Calculated properties

Crystal, Symmetry, System, Functional, Result
Pb2CdS2Se, "Imm2, orthorhombic", +2.25% [001]/[100] shear strain, DFT-PBEsol, hole mass (harmonic mean over directions) 0.213 m_e; energy relative to the unstrained cell 1.403 meV/atom; shear stress 0.814 GPa
Mg5PrY2, "I4/mmm, tetragonal", -, SevenNet-0 (machine-learned potential), volume 26.9 Å³/atom
WSSe, "P-6m2, hexagonal", -, rev-vdW-DF2, electron effective mass 0.45 m_e
C8H18N2O4, "C2/m, monoclinic", at a pressure of 4 GPa, evGW0@r2SCAN, theoretical band gap 8.20 eV